DFT results

TaN (P-6m2), WC-type structure, in shear on (11-22) along [11-2-3], other stresses relaxed by r2SCAN (remark: this method missed its lab check) => τ_ideal (true shear stress, first peak) 52.4 GPa, theoretical strength as a fraction of the shear modulus (τth/μ) 0.175
Si (Fd-3m), ordered alloy with Be on 1 of 16 Si sites, neutral Si15Be cell of symmetry F-43m, in shear on (111) along [11-2], other stresses relaxed by PBEsol (remark: not checked against measurements; earlier instabilities weren't tested) => τ_ideal (true shear stress, first peak) 6.11 GPa, γ_eng at τ_peak 31.5 %, ideal shear strength change (τ_alloy − τ_host)/τ_host -8.8 %
C (carbon) (No. 227), ordered alloy with N on 1 of 16 C sites, neutral C15N supercell, space group R3m, (111)[11-2] shear, all other stress components relaxed by HSE06 on r²SCAN geometries (remark: not checked against measurements; a rough estimate, from a coarse k-mesh; the cell distorts with no load, and only one orientation of that was followed; earlier instabilities weren't tested) => τ_ideal (est. at r2SCAN γ_peak) 38.8 GPa
Pt (platinum) (No. 225), under (110)[001] shear, all other stress components relaxed by r2SCAN (remark: this method missed its lab check; a lower, probably false magnetic state was set aside; sensitive to the electronic smearing; in r2SCAN an instability sets in before the peak) => τ_ideal (true shear stress, first peak) 5.06 GPa, theoretical strength as a fraction of the shear modulus (τth/μ) 0.098
Ga2O3 (gallium(III) oxide) (No. 12), isostructural with β-Ga2O3, a > c > b, 104° between a and c, shear plane (100), shear direction [011], remaining stresses relaxed by r2SCAN (remark: this method missed its lab check) => τ_ideal (true shear stress, first peak) 17.7 GPa, theoretical strength as a fraction of the shear modulus (τth/μ) 0.201
ZrB2 (P6/mmm), AlB2-type structure, in shear on (10-11) along [-12-10], other stresses relaxed by RPBE (remark: the same calculation in r2SCAN missed its lab check) => τ_ideal (true shear stress, first peak) 43.5 GPa
Al (aluminum) (No. 225), under (111)[-1-12] shear, all other stress components relaxed by PBEsol (remark: the same calculation in r2SCAN missed its lab check; in r2SCAN an instability sets in before the peak) => τ_ideal (true shear stress, first peak) 5.30 GPa
AlN (P63mc), ordered alloy with B on 1 of 8 Al sites, wurtzite structure, neutral Al7BN8 cell of symmetry P3m1, in shear on (10-10) along [-12-10], other stresses relaxed by HSE06 on r²SCAN geometries (remark: not checked against measurements; the functionals may not fail in the same way; earlier instabilities weren't tested) => τ_ideal (est. at r2SCAN γ_peak) 16.9 GPa